According to r²SCAN with semicore states, an In atom (bonded to 5 O at 2.05 to 2.26 Å) in amorphous In-Ga-O with In:Ga = 1:5 (pristine structure from quench run 4) (remark: such values missed their lab check, which had only other elements; a learned potential made the glass) has a nuclear quadrupole interaction constant C_Q(¹¹⁵In) of -170 MHz.
At the r²SCAN with semicore states level, an In atom (bonded to 6 O at 2.10 to 2.52 Å) in amorphous In-Ga-Zn oxide (In:Ga:Zn = 3:2:1) (defect-free, quenched sample 7) (remark: such values missed their lab check, which had only other elements; a learned potential made the glass; the sign means little, as η is near 1) shows a nuclear quadrupole interaction constant C_Q(¹¹⁵In) of -221 MHz.
At the LAK on r²SCAN geometries level, an In atom (neighbours O at 2.13, 2.14, 2.15, 2.19, 2.25 and 2.41 Å; nearest metal Ga at 3.15 Å; 2.79 Å from the defect) at interstitial H (charge +1; as a hydroxyl; nearest metals Ga at 2.5 Å, In at 2.6 Å, Zn at 2.7 Å, In at 2.8 Å and Ga at 2.8 Å) in amorphous In-Ga-Zn-O (In:Ga:Zn = 2:3:1) (remark: such values missed their lab check, which had only other elements; a learned potential made the glass) shows a nuclear quadrupole interaction constant C_Q(¹¹⁵In) of -121 MHz and an EFG asymmetry parameter η of 0.81.
At the r2SCAN level, an In atom (bonded to 4 O; 2.79 Å from the defect) at interstitial H (charge +1; as a hydroxyl; nearest metals Zn at 2.5 Å, Ga at 2.7 Å, In at 2.8 Å, Zn at 3.0 Å and Zn at 3.1 Å) in amorphous In-Ga-Zn-O (In:Ga:Zn = 1:3:6) (remark: such values missed their lab check, which had only other elements; a learned potential made the glass) shows a nuclear quadrupole interaction constant C_Q(¹¹⁵In) of -148 MHz and an EFG asymmetry parameter η of 0.87.
According to r²SCAN with semicore states, an In atom (bonded to 6 O at 2.13 to 2.32 Å) in glassy In2O3 (pristine structure from quench run 6) (remark: such values missed their lab check, which had only other elements; a learned potential made the glass) has a nuclear quadrupole interaction constant C_Q(¹¹⁵In) of 117 MHz.
According to LAK on r²SCAN geometries, an In atom (bonded to 5 O at 2.05 to 2.27 Å) in amorphous In-Zn-O with In:Zn = 2:1 (pristine structure from quench run 8) (remark: such values missed their lab check, which had only other elements; a learned potential made the glass) has a nuclear quadrupole interaction constant C_Q(¹¹⁵In) of 180 MHz.
At the LAK on r²SCAN geometries level, an In atom (bonded to 5 O at 2.05 to 2.30 Å) in amorphous In-Ga-O with In:Ga = 3:1 (pristine structure from quench run 6) (remark: such values missed their lab check, which had only other elements; a learned potential made the glass; the sign means little, as η is near 1) shows a nuclear quadrupole interaction constant C_Q(¹¹⁵In) of -266 MHz.
According to r2SCAN, an In atom (bonded to 5 O; to 6 O without the defect; 2.39 Å from the defect) at an O vacancy (charge 0; the missing O was bonded to 4 In; nearest metals In at 1.4 Å, In at 2.0 Å, In at 2.4 Å, In at 2.5 Å and Zn at 3.3 Å) in amorphous In-Zn-O with In:Zn = 1:1 (remark: such values missed their lab check, which had only other elements; a learned potential made the glass) has a nuclear quadrupole interaction constant C_Q(¹¹⁵In) of -237 MHz and an EFG asymmetry parameter η of 0.49.
According to HSE06 on r²SCAN geometries, an In atom (bonded to 5 O; to 6 O without the defect; 2.50 Å from the defect) at an O vacancy holding one H (charge +1; as H on metal; the missing O was bonded to 2 In and 2 Zn; nearest metals Zn at 1.8 Å, In at 2.0 Å, In at 2.5 Å, Zn at 2.7 Å and In at 3.5 Å) in amorphous In-Ga-Zn-O (In:Ga:Zn = 2:1:3) (remark: such values missed their lab check, which had only other elements; a learned potential made the glass) has a nuclear quadrupole interaction constant C_Q(¹¹⁵In) of -216 MHz.
At the r²SCAN with semicore states level, an In atom (bonded to 5 O at 2.05 to 2.45 Å) in amorphous In-Ga-O with In:Ga = 1:2 (pristine structure from quench run 8) (remark: such values missed their lab check, which had only other elements; a learned potential made the glass) shows a nuclear quadrupole interaction constant C_Q(¹¹⁵In) of -358 MHz.
At the HSE06 on r²SCAN geometries level, an In atom (neighbours O at 2.15, 2.18, 2.20, 2.23 and 2.27 Å; H at 1.96 Å; nearest metal Zn at 3.01 Å; 1.96 Å from the defect) at an O vacancy holding one H (charge +1; as H on metal; the missing O was bonded to 3 In; nearest metals In at 2.1 Å, In at 2.3 Å, In at 2.5 Å, Zn at 3.4 Å and In at 3.5 Å) in amorphous In-Ga-Zn-O (In:Ga:Zn = 5:1:6) (remark: such values missed their lab check, which had only other elements; a learned potential made the glass) shows a nuclear quadrupole interaction constant C_Q(¹¹⁵In) of 144 MHz and an EFG asymmetry parameter η of 0.14.
According to HSE06 on r²SCAN geometries, an In atom (bonded to 5 O; 3.53 Å from the defect) at an O vacancy (charge +2; the missing O was bonded to 3 In and 1 Zn; nearest metals Zn at 2.2 Å, In at 2.4 Å, In at 2.5 Å, In at 2.6 Å and In at 3.0 Å) in amorphous In-Ga-Zn-O (In:Ga:Zn = 5:1:3) (remark: such values missed their lab check, which had only other elements; a learned potential made the glass) has a nuclear quadrupole interaction constant C_Q(¹¹⁵In) of 167 MHz.